- Eu2BN2I [P21/m]: DFT-r2SCAN shear elastic modulus 16.4 GPa, E 43.0 GPa, Poisson ratio 0.31, D_calc 5.69 g/cm^3, inverse volume compressibility 37.2 GPa, universal anisotropic index 0.47 [experiment: Eu2BN2I (monoclinic): density 5.57 g/cm³ (X-ray density from lattice parameters)]
- CuAuGa [Ama2, No. 40]: DFT-r2SCAN shear elastic modulus 22.1 GPa, E 62.6 GPa, Poisson ratio 0.42, D_calc 12.4 g/cm^3, inverse volume compressibility 121 GPa, universal anisotropic index 0.91